Simulation summary

## Ta-Co compound Ta5Co (No. 65), (010) face, 6.6 Å film
HSE06 results
E_vac − EF: 4.81 eV

## Ru2PtAl3 (Cmmm)
GAM results
density of states within about 0.4 eV of the Fermi energy: 0.391 states/eV per atom

## ZnPbSeTe, substitutional Tl impurity at the Pb site in a sheet, 1 in 9
r2SCAN results
remark: doubtful
E_vac − EF: 5.70 eV

## B4P2AsSb (No. 160), (11-20) face, 6.7 Å film
PBEsol results
EA: 4.89 eV

## Ir8Cu (I4/mmm), (110) surface, 22.9 Å film
HSE06 results
E_vac − EF: 5.72 eV

## HgCd2SSe2 (No. 156), (11-20) face, 10.6 Å film
HISS results
calculated band-gap energy: 2.08 eV

## Nb2CuAl3 (P63/mmc)
r²SCAN+SOC results
density of states within about 0.4 eV of the Fermi energy: 0.312 states/eV per atom

## Sr-Pd-In compound SrPdIn (No. 62), (001) face, 4.2 Å film
PBEsol results
surface energy: 0.81 J/m²

## FeAlO4 (iron aluminum oxide) (No. 109), neutral Fe-on-Al antisite, 36-atom cell
PBEsol results
remark: not the ground state
total magnetic moment per cell: 19 μB
maximum site-projected spin moment: 1.966 μB

## B2 TlLi, (110) face, 7.2 Å film
r²SCAN+SOC results
remark: doubtful
E_vac − EF: 3.80 eV

## Rb2CaSn2Se4 (rubidium calcium tin selenide) (No. 12)
PBEsol results
volume: 31.1 Å³ per atom

## BaSnBi2 (Cmcm), (010) surface, 12.3 Å film
r2SCAN results
E_vac − EF: 2.89 eV

## Zr-Cu-Ga compound Zr4CuGa (No. 97), neutral Ga-on-Zr antisite, 24-atom cell
PBEsol results
density of states within about 0.4 eV of the Fermi energy: 0.966 states/eV per atom

## CaYAuGe (calcium yttrium gold germanide) (No. 216)
r²SCAN+SOC results
volume: 23.1 Å³ per atom

## Rb5AgAs2 (rubidium silver arsenide) (No. 166), substitutional Se impurity at the As site, 1 in 8
r²SCAN+D3(BJ) results
remark: doubtful
energy of substitution: -0.49 eV

## SrMnZrN3 (strontium manganese zirconium nitride) (No. 11)
r2SCAN results
remark: doubtful
bulk modulus B0: 96 GPa